Computed values

With PBEsol, we obtain for FeRu (P4/mmm) a compression modulus of 327 GPa.

Calculations on alpha-titanium(II) oxide with PBEsol yield an electronic density of states near the Fermi level (within about 0.2 eV) of 0.393 states/eV per atom.

With LDA, we obtain for epsilon-dititanium nitride an electronic density of states near the Fermi level (within about 0.2 eV) of 0.493 states/eV per atom.

With PBEsol, we obtain for an Al_Sn center (next to 4 Sn) in ordered Sn0.3Si0.7 (I-4m2) (6.67% Al doping) an electronic density of states near the Fermi level (within about 0.4 eV) of 0.172 states/eV per atom.

With HSEsol, we obtain for the (11-20) surface of InGaAlAs3 (P3m1) (8.2 Å film) an E_vac − E_CBM of 3.89 eV.

Calculations on a sheet of BiSbTe3 (R3m) (3 layers) with HSE06+D3(BJ) yield a computed lowest direct band-gap energy E_dir of 0.564 eV.

With PBEsol, we obtain for Cu substituting for Zn (site 2 of 4) in MgZn2O3 (Cm) (1 in 12) a total spin magnetic moment of the cell of 0.999 Bohr magnetons and a maximum atom-resolved spin moment of 0.580 Bohr magnetons.

With PBEsol, we obtain for rhombohedral aluminium trifluoride a lattice parameter a of 4.974 Å and a unit-cell parameter c of 12.53 Å. In experiments on it, a = 4.92 Å (hexagonal).

Calculations on Sn2CGe(10-10) (P63mc) (13.5 Å thick film) with PBEsol yield an average nearest-neighbor distance of 2.306 Å, a film thickness t from the outermost nuclear positions of 13.75 Å and a shortest interatomic distance of 2.108 Å.

With rev-vdW-DF2, we obtain for a Bi_Sn center in ordered Sn0.125Ge0.875 (Pmm2) (1 in every 4 substituted) (remark: doubtful: it includes the strain energy of another functional's geometry) an energy of substitution of 0.71 eV.

With PBEsol, we obtain for a neutral Vac_Ga center in chalcopyrite CGSe (periodic cell with 32 atoms) an average displacement of first-nearest-neighbor atoms away from the defect site of -0.169 Å and a maximum host-atom displacement of 0.172 Å.

With PBE, we obtain for Fe substituting for Co (next to 6 Si and 2 Zr) in Zr3Co2Ni2Si5 (Pmm2) (1 in 4) a lattice parameter a of 4.026 Å, a b-axis lattice constant of 4.061 Å, a unit-cell parameter c of 11.56 Å, an average bond length at the dopant site (8 nearest neighbors) of 2.519 Å and a change in average atomic volume of 0.079 %.